DFT results

## VCrGeC (space group No. 164)
r2SCAN results
zz component of the V electric-field-gradient tensor in its principal axis system: -1.28 ×10²¹ V/m²
η<sub>Q</sub>(V): 0.00
V quadrupolar coupling constant C<sub>Q</sub> (absolute value): 1.60 MHz
highest-frequency V NQR line: 0.344 MHz
zz component of the Cr electric-field-gradient tensor in its principal axis system: 0.26 ×10²¹ V/m²
η<sub>Q</sub>(Cr): 0.00

## Ta<sub>4</sub>CoCu (space group No. 124)
r2SCAN results
zz component of the Ta electric-field-gradient tensor in its principal axis system: 10.4 ×10²¹ V/m²
η<sub>Q</sub>(Ta): 0.53
Ta quadrupolar coupling constant C<sub>Q</sub> (absolute value): 797 MHz
highest-frequency Ta NQR line: 166 MHz
zz component of the Co electric-field-gradient tensor in its principal axis system: 0.62 ×10²¹ V/m²
η<sub>Q</sub>(Co): 0.00